{"compound": "interface between Ir(001) and Al-terminated AlB2(0001)", "method": "r2SCAN+rVV10", "metal–substrate distance [angstrom]": 1.70}
{"compound": "amorphous ZrO2 covered by Nb3Sb", "method": "r2SCAN with HSE06 band edges", "remark": "a learned potential made the glass; doubtful", "p-type SBH [eV]": 3.877}
{"compound": "amorphous HfO2 covered by crystalline NiW, with 4.5 interfacial O atoms per nm²", "method": "r²SCAN", "remark": "a learned potential made the glass", "Φm of the separated electrode [eV]": 5.261, "unrelaxed work of separation [J/m^2]": 2.909}
{"compound": "Sn in place of Ge or Si at the interface of Ge on Si(110)", "system": "1.59×10¹⁴ per cm²", "method": "HSE06", "substitutional impurity energy in the bulk of the silicon, referenced to the principal interfacial site [eV]": 0.00, "solute energy relative to the main interface site (Si site, third atomic layer on the Si side) [eV]": 0.00, "energy at the substitutional site in the second Ge atomic layer relative to the main interface site [eV]": 0.02, "substitutional impurity energy in the bulk of the germanium, referenced to the principal interfacial site [eV]": 0.03}
{"compound": "interface between Nb(110) and polar orthorhombic hafnia-type ZrO2(210)", "method": "r2SCAN+rVV10", "remark": "this method failed a lab check: a work of adhesion's change between two substrates", "work of interfacial separation per unit area [J/m^2]": 1.73, "adhesion energy Wad (capped at twice the metal's surface energy) [J/m^2]": 1.73, "wetting angle [degrees]": 107}
{"compound": "Bi(0001)/WS2(0001)", "method": "r2SCAN+rVV10", "shortest film–substrate distance [angstrom]": 3.40, "dipole potential step across the interface [eV]": -0.36}
{"compound": "K2MgH4(001)/Ba5Sb4(100) heterojunction", "method": "r2SCAN+rVV10 with HSE06 band edges", "barrier height for holes going from the film to the substrate [eV]": -1.23, "barrier height for electrons going from the substrate to the film [eV]": 2.66}
{"compound": "TiAl contact to O-terminated diamond(111)", "method": "r2SCAN with HSE06 band edges", "remark": "this method failed its lab check", "n-type SBH [eV]": 3.34, "p-type SBH [eV]": 1.96}
{"compound": "Ta5Si3 on c-BN(110)", "method": "r2SCAN with HSE06 band edges", "remark": "this method failed its lab check", "n-type SBH [eV]": 3.00, "p-type SBH [eV]": 2.78}
{"compound": "interface between Ni(001) and corundum-type Al2O3(11−20)", "method": "r2SCAN+rVV10 with HSE06 band edges", "n-type SBH [eV]": 3.43, "experiment": "Ni on Al2O3 (amorphous): Schottky barrier for electrons 3.5 eV (ALD film on (100) Si, not crystallized, internal photoemission)"}
{"compound": "tetragonal cadmium tin arsenide", "space_group": "I-42d", "method": "HSE06", "remark": "a coarse k-mesh leaves it low", "relative permittivity (electronic part)": 11.2, "experiment": "electronic permittivity 13.7 (chalcopyrite)"}
{"compound": "interface between Pd(111) and LaScO3(010)", "method": "r2SCAN+rVV10", "metal–substrate distance [angstrom]": 1.93}
{"compound": "Na2Te(111)/Li2Se(111) heterojunction", "method": "r2SCAN+rVV10 with HSE06 band edges", "barrier height for holes going from the film to the substrate [eV]": 0.51, "barrier height for electrons going from the substrate to the film [eV]": -0.44}
{"compound": "TaSi2 on AlGaN2(0001)", "method": "r²SCAN", "interface energy [J/m^2]": 1.58}
{"compound": "interface between NiSi(001) and Si(001)", "method": "r²SCAN", "remark": "an idealized interface; this method failed its lab check", "Schottky barrier height for electrons, φBn [eV]": 0.67, "p-type Schottky barrier height [eV]": 0.11}
{"compound": "I-42d AgInSe2(110) on I-42d ZnSnAs2(110)", "method": "r2SCAN+rVV10 with dielectric-dependent hybrid r2SCAN band edges", "remark": "not checked against measurements", "barrier height for holes going from the film to the substrate [eV]": -0.63, "barrier height for electrons going from the substrate to the film [eV]": -0.22}
{"compound": "1L MoS2/amorphous La0.6Ta0.4O1.9 interface", "method": "r²SCAN", "remark": "a learned potential made the glass; this method failed its lab check", "density of the dielectric [g/cm^3]": 6.863, "ε∞ of the gate dielectric": 4.043}
{"compound": "interface between Ca(111) and Li3PO4(110)", "method": "r2SCAN+rVV10", "remark": "this method failed its lab check", "work of interfacial separation per unit area [J/m^2]": 0.36, "adhesion energy Wad (capped at twice the metal's surface energy) [J/m^2]": 0.36, "wetting angle [degrees]": 111}
{"compound": "amorphous ZrO2 covered by Ru3Rh", "method": "r²SCAN", "remark": "a learned potential made the glass; this method failed a lab check: effective work function on HfO₂", "effective gate work function φm,eff [eV]": 4.476}
{"compound": "BiOI on WS2", "method": "r2SCAN+rVV10 with HSE06 band edges", "remark": "this method failed a lab check: barrier for holes", "barrier height for holes going from the bottom layer to the top layer [eV]": 0.935}
{"compound": "interface between TiAl(101) and O-terminated PdCoO2(0001)", "method": "r2SCAN+rVV10", "remark": "this method failed its lab check", "work of interfacial separation per unit area [J/m^2]": 4.60, "adhesion energy Wad (capped at twice the metal's surface energy) [J/m^2]": 4.09, "wetting angle [degrees]": 0}
{"compound": "CdSeTe (Te fraction 0.125)/Hg0.5625Zn0.4375S0.375Te0.625 interface, strained to GaSb (110)", "method": "HSE06 with spin–orbit coupling", "barrier height for electrons going from the first layer to the second layer [eV]": -0.213, "barrier height for holes going from the first layer to the second layer [eV]": -0.440, "calculated bandgap of the first layer [eV]": 1.238, "calculated bandgap of the second layer [eV]": 0.584}
{"compound": "Cmc21 Rb2S3(100) on F-43m SiC(110)", "method": "r2SCAN+rVV10 with HSE06 band edges", "barrier height for holes going from the film to the substrate [eV]": 0.21, "barrier height for electrons going from the substrate to the film [eV]": 0.39}
{"compound": "interface between Bi(0001) and baddeleyite-type ZrO2(001)", "method": "r2SCAN+rVV10", "remark": "this method failed a lab check: a work of adhesion's change between two substrates", "work of interfacial separation per unit area [J/m^2]": 0.43, "adhesion energy Wad (capped at twice the metal's surface energy) [J/m^2]": 0.43, "wetting angle [degrees]": 67}